Within WC, a two-dimensional structure of TiPtS2Se2 (constrained to the SnPtS2Se2 lattice) (remark: doubtful) is found to have an electron affinity (EA) of 5.27 eV. La2ZnHfO6 (No. 225) was studied in PBEsol, where its density equals 7.926 g/cm3, its nearest-neighbor distance averaged over all atoms equals 2.169 Å, its a equals 8.029 Å and its mean bond length between the Hf site and its 6 nearest neighbours equals 2.015 Å. GeSi2N4 (No. 11) (-3% biaxial strain parallel to (001)) was studied in PET-OMat-S (machine-learned potential), where its energy relative to the unstrained structure equals 26.52 meV atom⁻¹ and its mean in-plane normal stress in the tension-positive convention equals -13.06 GPa. Within SevenNet-0 (machine-learned potential), CdZnSSe (No. 25) ((001) biaxial strain, ε_∥ = +1.6%, ε_⊥ = 0) is found to have an energy relative to the unstrained structure of 4.253 meV atom⁻¹ and a mean in-plane normal stress in the tension-positive convention of 1.658 GPa. Within PBEsol, TiHfSi (P63/mmc) (+2.4% biaxial strain in the (0001) plane) is found to have a strain component in the direction normal to (0001) of -1.446 %. RuIrCu6Al8 (No. 65) (+1% [100] uniaxial strain) was studied in PBE, where its maximum first-shell Cu–neighbour separation r_max equals 3.100 Å and its strain averaged over the two transverse directions equals -0.407 %. NaTl-type LiCd was studied in PBEsol+SOC, where its electronic density of states near the Fermi level (within about 0.2 eV) equals 0.321 states/eV per atom and its mean Fermi speed equals 10.35 10⁵ m/s. Within PBE, a two-dimensional structure of ZrSnS2Se2 (both in-plane lattice constants changed by -3%) is found to have an energy relative to the unstrained structure of 18.37 meV atom⁻¹ and a mean in-plane 2D stress (positive = tensile) of -2.498 N/m. rutile SnO2 ((001) biaxial strain, ε_∥ = +3%, ε_⊥ = 0) was studied in PET-MAD-S 1.6 (machine-learned potential), where its energy relative to the unstrained structure equals 25.43 meV atom⁻¹ and its mean in-plane normal stress in the tension-positive convention equals 10.28 GPa. Within RPBE, Ag6BiSbSe6 (No. 146) (sheared by +3% between the [11-20] and [1-100] axes) is found to have a computed energy band gap of 0.71 eV. MnSb2Se4 (No. 12) (ferromagnetic) was studied in r2SCAN, where its maximum spin magnetic moment on a single atom equals 4.396 Bohr magnetons. SrYCo4O7 (C2) was studied in PBE+U, where its maximum spin magnetic moment on a single atom equals 2.770 Bohr magnetons.